Computed values

When MnF₃ in No. 15 (spins parallel) is calculated with r²SCAN-L, the net spin moment is 1.00 Bohr magnetons per atom.
When CeScSi in No. 139 is calculated with DFT (PBEsol), the net spin moment is 0.35 Bohr magnetons per atom.
When NdNiAl2 in Cmcm (+2% uniaxial strain along [001]) is calculated with DFT (PBEsol), the net spin moment is 0.92 Bohr magnetons per atom.
We ran r2SCAN meta-GGA on Rh2CoPtAl4 in R-3m (-1% biaxial strain in the (0001) plane) and found that its net spin moment is 0.20 Bohr magnetons per atom.
When Y2MnRu2 in Immm is calculated with DFT-LDA, the net spin moment is 0.61 Bohr magnetons per atom.
We ran r2SCAN meta-GGA on MoReTe₄ in No. 187 and found that its net spin moment is 0.16 Bohr magnetons per atom.
When LaFe₃Ge₂ in No. 194 (spins ferromagnetic) is calculated with r2SCAN meta-GGA, the net spin moment is 1.16 Bohr magnetons per atom.
We ran r2SCAN meta-GGA on EuAg₂Ga₂ in No. 139 and found that its net spin moment is 1.42 Bohr magnetons per atom.